First-principles data

PBEsol + Landauer transport predicts that interstitial carbon impurity at the Σ17 asymmetric grain boundary (1 -5 5)/(-7 -1 1) in body-centred cubic molybdenum, misorientation angle 61.9° (site ranked 14 of 64 by stability with a machine-learned interatomic potential (1 = most stable), 0.71 solute atoms/nm²) (remark: the same calculation in r2SCAN missed its lab check on pure metals' clean boundaries) has a change in specific resistance relative to the clean grain boundary of 0.040 fΩ m², an AR of 0.938 fΩ m², a mean reflection coefficient for electrons arriving from the (1 -5 5) grain of 52.7 %, a mean reflection coefficient for electrons arriving from the (-7 -1 1) grain of 55.0 % and a Landauer G/A of 0.5739 ×10¹⁵ S/m².
r²SCAN+rVV10 predicts that the reaction MoCl5 → MoCl4* + Cl* on amorphous SiO2 with 4.1 F per nm² (1.45 nm² cell) (remark: not checked against measurements; one patch of a glass that a learned potential made; the slab has a lower form) has a reaction energy with the products still adsorbed, referenced to the separated reactants of -0.94 eV.
optB88-vdW//rev-vdW-DF2 gives the reaction CH2NH* → CHNH* + H* on Si-terminated ZrSi2(021) (axes c < a < b) (remark: not checked against measurements) a ΔrE for separately adsorbed species of -0.08 eV.
LAK on r²SCAN geometries gives an O vacancy (charge +1; the missing O was bonded to 1 Ga and 2 Zn; nearest metals Ga at 1.8 Å, Zn at 1.9 Å, Zn at 2.2 Å, Zn at 3.2 Å and Zn at 3.5 Å) in amorphous InGaZnO4 of low density (5.53 g/cm³) (remark: not checked against measurements; a learned potential made the glass; this form is never the stable one in HSE06) an In, Ga and H hyperfine-induced ESR width (SD of the full spectrum about its centre) of 93.3 mT, a square root of the second central moment of the full EPR spectrum due to In, Ga and H hyperfine interactions without the nucleus contributing most of 64.2 mT and a participation ratio (PR) of the spin density as a fraction of a roughly 170-atom cell of 0.046.
transition-state theory on r²SCAN+rVV10 gives the reaction N-H* + SiMe3(NMe2) → N-SiMe3* + HNMe2 (SiMe3(NMe2) = (dimethylamino)trimethylsilane) on (111) face of TiN with a complete NH adlayer in the bulk-continuation nitrogen sites (10 Pa gas pressure, 0.93 nm² cell) (remark: not checked against measurements) an Arrhenius-form activation energy for release of the gaseous product from the surface at 250 °C of 0.36 eV, a log10 of the pre-exponential factor for product desorption in s⁻¹ at 250 °C of 15.9 and a log10[k_des(product) (s⁻¹)] at 250 °C of 12.4.
ωB97X-D3(BJ) predicts that gaseous Sn(iPr)(NMe2)⁻ (doublet, anion of: (dimethylamido)(isopropyl)tin) has a Sn(center)–C(ligand) distance of 2.248 Å, a Sn–N separation of 2.143 Å and a θ_C-Sn-N of 93 deg.
DFT-PBEsol gives a hafnium adatom on copper (100) (remark: the same calculation in r2SCAN+rVV10 missed its lab check on barriers) an adatom migration barrier for hopping in the most favourable direction of 0.591 eV and an exchange diffusion barrier with a surface atom of 0.740 eV.
transition-state theory on optB88-vdW//r²SCAN+rVV10 predicts that the reaction [C5H7O2]* + Ru(dmbd)(CO)3 → [C5H7O2]Ru(dmbd)(CO)2* + CO (Ru(dmbd)(CO)3 = tricarbonyl(2,3-dimethylbutadiene)ruthenium) at a full inhibitor layer of acetylacetone (enol) (bound by Hacac → C5H7O2* + ½ H2; 2.5 per nm²), less one molecule per cell, on bare ruthenium(0001) (10 Pa gas pressure, 1.57 nm² cell) (remark: not checked against measurements; a spectator ligand has slipped on or left its metal; from a constrained structure, not a true saddle; other bonds change too; the product can fall back, so it assumes a further step that takes 1 s; the products lie above the transition state; the top may be a constrained point on the way into the layer; with estimated vibrations) has a lg(r_net / s⁻¹) per site, competing pathways excluded, T = 150 °C of -0.3, a lg(r_net / s⁻¹) per site, competing pathways excluded, T = 250 °C of -3.1 and a lg(r_net / s⁻¹) per site, competing pathways excluded, T = 350 °C of -4.7.
PBEsol ΔSCF on r²SCAN+rVV10 geometries gives a Si atom (bonded to 2 H and Si, and to O of the surface) of intact adsorbed Si2H6 on hydroxylated monoclinic HfO2(-111), with 2.3 terminal OH and 2.3 bridging OH per nm² (coverage 0.76 per nm²) (remark: not checked against measurements) a Si 2p3/2 binding energy shift relative to Si bonded to 3 H and Si in gas-phase Si2H6 of -0.95 eV.
r²SCAN+rVV10 gives one Kr atom in amorphous SiCN:H with a hydrogen content of 21 at.% (simulation cell Si46N32C26H28) (remark: not checked against measurements; the glass is a bond-switching model) a permeation energy barrier ΔE_perm (top of the easiest pathway through the glass, with the free gas as zero), median value for 5 cells of 3.47 eV and a zero-point-corrected permeation barrier (maximum along the most favorable pathway through the glass, referenced to the isolated gas-phase species, median of 5 simulation cells) of 3.50 eV.
rev-vdW-DF2 on r²SCAN+rVV10 geometries gives one CH4 molecule in organosilicate glass (SiCOH) with one methyl group to three Si (modelled as Si30C10O55H30) (at one cell's lowest site, centred 3.07 Å from the nearest atom of the undisturbed glass, closest contact H to H 2.87 Å) (remark: not checked against measurements; the glass is a bond-switching model) an E_sol (vs. free gas, < 0 if bound) of -0.35 eV.
ωB97M-V/SMD//B3LYP-D4 predicts that the aqueous cleavage of the Si-H bond of Si(OH)-H on an edge of a ten-atom cage cut from silicon and capped with H, as on a (100) face (a cluster model of silicon) by HF2⁻ (3 further explicit waters, etchant at 1 mol/L, associative path) (remark: this method missed its lab check) has a contribution of the gas-phase electronic energy to Δ‡G at T = 25 °C of -20.9 kJ/mol, an implicit solvation term in ΔG‡ (25 °C) of 50.5 kJ/mol, a contribution of the zero-point energy change to the free energy of activation at 25 °C of -5.7 kJ/mol, a thermal enthalpy term in the activation free energy at 25 °C of 2.6 kJ/mol and a -TΔS term in the Gibbs free energy barrier at 25 °C of 49.2 kJ/mol.
HSE06 + Boltzmann transport with a constant mean free path predicts that orthorhombic ReSiTa in Ima2 (r2SCAN-optimized geometry with lattice parameters c < a < b) (remark: not checked against measurements) has an orbital MR (B ⊥ I, Bλ = 100 T nm, three-axis average) of 0.91 %, an orbital MR (B ⊥ I, Bλ = 1000 T nm, three-axis average) of 42 %, an orbital Δρ∥/ρ0 averaged over three axes at Bℓ = 100 T·nm of 0.18 % and an orbital Δρ∥/ρ0 averaged over three axes at Bℓ = 1000 T·nm of 4.0 %.
binary-encounter-Bethe (BEB) theory on Hartree-Fock orbitals with an ωB97M-V threshold predicts that gaseous Ru(CNMe) (name: (methyl isocyanide)ruthenium) (remark: not checked against measurements; Hartree-Fock's electronic state may differ from DFT's) has an electron-impact TICS at 50 eV of 13.9 Å², an electron-impact TICS at 70 eV of 14.4 Å², an electron-impact TICS at 100 eV of 13.9 Å², an electron-impact TICS at 200 eV of 11.1 Å², an electron-impact TICS at 500 eV of 6.55 Å² and an electron-impact TICS at 1000 eV of 3.98 Å².
rev-vdW-DF2 gives RuCpEt(CO)2 adsorbed on W(110), with half a layer of O in threefold hollows (2×1) (molecular adsorption, coverage 0.88 nm⁻²) (remark: not checked against measurements) an adsorption energy (negative if bound) of -1.19 eV.
r²SCAN-D4/SMD//B3LYP-D4 predicts that the oxidation of the germanium model compound GeH2(OH)–GeH3 at its Ge–Ge bond by the HO2⁻ anion in water (one-step oxidation, [etchant] = 1 M, 3 extra explicit H2O) (remark: this method missed its lab check; ωB97M-V's barriers for Ge and SiGe are far above those from measured etch rates) has a maximum Gibbs energy rise from the reactants or any minimum to a later transition state at 25 °C of 40.3 kJ/mol and a lg(k/s⁻¹) per bond from Eyring theory at 25 °C and c(etchant) = 1 mol/L of 5.7.
ωB97M-V//ωB97X-D3(BJ) predicts that the gas-phase dissociative electron attachment e⁻ + WBr2 → WBr + Br⁻ (remark: not checked against measurements) has a 0 K thermochemical threshold energy of 0.62 eV.
ωB97M-V//ωB97X-D3(BJ) gives gaseous La(iPr-fmd) (name: (N,N'-diisopropylformamidinato)lanthanum) (remark: a ground state's spin is unsure) an energy of the rearranged cation relative to the cation at the neutral geometry of -0.02 eV and an energy change on structural relaxation of the anion after vertical electron attachment of -0.12 eV.
HISS + transition-state theory with a kT/h prefactor gives near-interfacial V_O in an amorphous HfO2/Al2O3 bilayer, both layers amorphous (0.9 Å into the amorphous Al2O3 from interface 1, total charge +1, reaction: H in the O vacancy → the vacancy + H on a nearby anion) (remark: one path at one site in one model; not checked against measurements) a common logarithm of the forward rate coefficient in s⁻¹, with zero-point correction, at 125 °C of -29.0 and a common logarithm of the forward rate coefficient in s⁻¹, with zero-point correction, at 400 °C of -11.7.
ωB97M-V//ωB97X-D3(BJ) predicts that the gas-phase dissociative electron attachment e⁻ + InMe2(Me-amd) → InMe(Me-amd) + CH3⁻ (Me-amd: N,N'-dimethylacetamidinato) (remark: not checked against measurements) has a 0 K thermochemical threshold energy of 2.77 eV.
PBE0-D3(BJ)/SMD//B3LYP-D4 gives the aqueous cleavage of the Sn-O bond of Sn(CH3)(OH)2-OSn(OH)2CH3 (a cluster model of a tin-oxo resist) by HBr (3 further explicit waters, etchant at 1 mol/L, its parts already together, a path on which the metal first binds the new group) (remark: this method missed its lab check; no saddle was found, so a constrained structure stands in for it; includes the metal's uptake of water; the metal may hold too few waters; forms with a further bridge, which can be much lower, were left out) a ΔG(isolated reactants → transition state 2) for cleavage of the Sn–O bond at 25 °C of -15.7 kJ/mol.
HSE06-D3(BJ)//r²SCAN+rVV10 gives the etch step (*N)2(*NH)SiF + HF(g) + HF(g) → (*N)2SiF2···*NH2 + HF(g) (HF adding across the Si-N back bond (to *NH), with a second HF as the proton's relay) on β-Si3N4(0001) with 6.0 F and 6.0 NH per nm² (1.50 nm² cell) (remark: not checked against measurements) an energy of co-adsorption of both molecules prior to reaction (exothermic negative) of -0.65 eV, a ΣE(isolated products) − ΣE(isolated reactants) of 0.32 eV, an energy change on forming the adsorbed products from the separated reactants of -0.02 eV and a desorption energy of the gas-phase product of 0.34 eV.
r²SCAN+rVV10 with HSE06 band edges gives As on Al's site in AlSb in F-43m (in the growth that favours it most, with chemical potentials relative to the elements of -0.74 eV for As and -0.48 eV for Al) (remark: not checked against measurements) a formation energy at the VBM for charge state +2 of 1.12 eV, a formation energy at the VBM for charge state +1 of 1.33 eV, a formation energy at the VBM for charge state 0 of 2.02 eV, a formation energy at the VBM for charge state -1 of 3.87 eV, a formation energy at the VBM for charge state -2 of 5.65 eV and a defect formation energy E^f for a mid-gap Fermi level of 2.02 eV.
DFT-r2SCAN gives an O atom (bonded to 4 Zn; 3.80 Å from the defect) at interstitial H (charge -1; as a hydroxyl; nearest metals Zn at 2.0 Å, Zn at 2.2 Å, Zn at 2.6 Å, In at 2.6 Å and Zn at 2.7 Å) in amorphous In-Zn mixed oxide with a molar In-to-Zn ratio of 1:3 (remark: not checked against measurements; a learned potential made the glass; it may ionize in a larger cell; metals trap two of the electrons, and in HSE06 such forms are almost never as stable as charge +1; without the cell's charged background, about 0.2 eV higher per unit of positive charge; with the core hole its sign may differ) an initial-state chemical shift of the O 1s binding energy from its mean in the defect-free film of -0.01 eV and an O 1s binding energy shift in the initial-state approximation, relative to the same atom without the defect of -0.01 eV.
r²SCAN ΔSCF on HSE06 geometries gives a Si atom (bonded to 4 Si at 2.38 to 2.54 Å; 1.4 Å from the defect's centre; 0.3 Å into the Si0.75Ge0.25 from the interface) at an O vacancy (charge 0; 0.9 Å into the amorphous SiO2 from the interface) in a stack of SiO2/Si0.75Ge0.25(110) strained to Si (remark: atoms' shifts narrowly missed their lab check; one small model of the interface; the frozen core made Si's shifts 12% too large in test molecules) a Si 2p core-level shift (CLS) from the mean binding energy inside the Si0.75Ge0.25 in the absence of the defect of 0.35 eV.
HISS gives interstitial vanadium (V, which isn't a vacancy) in diamond cubic Si in Fd-3m (net spin 4 μB at charge +1 and 5 μB at charge 0) (remark: the spin is unsure; this level is far from its measurements; this method missed its lab check) a (0/+1) donor level above the valence band of 1.38 eV and a (0/+1) donor level below the conduction band of 0.04 eV.
PBEsol on HSE06 geometries predicts that a silicon-site vacancy neighboring a boron substitutional on silicon (VSi–BSi) in zinc blende Si0.5Ge0.5 (an ordered alloy, charge 0, spin 1/2, about Cs symmetry, nucleus: Si with 4 Ge at 2.41 Å, 6.1 Å from the atom with the most spin) (remark: the isotropic part lacks core polarization) has an isotropic part of the ²⁹Si hyperfine tensor of -11.1 MHz and an axial component b of the ²⁹Si hyperfine tensor (A∥ = a + 2b) of -1.44 MHz.
optB88-vdW//rev-vdW-DF2 predicts that an adlayer of CHC on Co/Si-terminated CoSi(100) (1.17 nm² cell) (remark: not checked against measurements; the surface itself rearranges) has an average formation energy per adsorbate at a coverage of 6.0 nm⁻², relative to gas-phase CH4 and H2 of 3.26 eV, an average formation energy per adsorbate at a coverage of 6.8 nm⁻², relative to gas-phase CH4 and H2 of 3.31 eV, an average formation energy per adsorbate at a coverage of 7.7 nm⁻², relative to gas-phase CH4 and H2 of 3.44 eV, an average formation energy per adsorbate at a coverage of 9.4 nm⁻², relative to gas-phase CH4 and H2 of 3.65 eV and an average formation energy per adsorbate at a coverage of 10.2 nm⁻², relative to gas-phase CH4 and H2 of 3.73 eV.
LAK ΔSCF on r²SCAN geometries gives the O atom (of those within 4 Å) whose 1s level changes most at an O vacancy holding one H (charge +1) in a-In–Ga–Zn–O with cation ratio In:Ga:Zn = 2:1:3 (remark: not checked against measurements; a learned potential made the glass) a 1σ width of the O 1s core-level shift (CLS) distribution for 6 sites of 0.51 eV.
DFT-PBEsol predicts that the band of the Ga-O stretch of OH2 bonded to Ga (mixed with the torsion of OH bonded to Ga; 3 modes per cell) on GaN(0001) surface with 75% of the surface Ga sites terminated by OH and 25% by H2O (computational cell 1.0 nm² in area) (remark: not checked against measurements; the slab has an unscreened polarization field; rough, from few k-points) has an infrared intensity per cell, sum of the two in-plane polarizations of 74 km/mol.
CCSD(T)//PBE0-D3(BJ) gives the gas-phase reaction Ca(OEt)2 → Ca(OEt) + OEt (remark: not checked against measurements) a ΔH_diss(298 K) of the bond of 406.8 kJ/mol.
transition-state theory on rev-vdW-DF2//r²SCAN+rVV10 gives tetrakis(dimethylamido)hafnium adsorbed on a full inhibitor layer of trimethoxy(propyl)silane (bound by Si(nPr)(OMe)3 → SiC5H13O2* + CH3O*; 1.3 per nm²), less one molecule per cell, on clean TiSi2(001) with the C54 structure (10 Pa gas pressure, 1.57 nm² cell) (remark: not checked against measurements; the slab has a lower form; with estimated vibrations) a log10(equilibrium coverage) of the molecularly adsorbed species at 250 °C, as a fraction of sites and with reactions neglected of 0.0.